First-principles data

## TiPdSi₂(010) slab (space group Pmc2₁), film 14.3 angstroms in thickness
DFT-PBEsol results
density of states N(E) averaged over approximately EF ± 0.2 eV: 0.592 states/eV per atom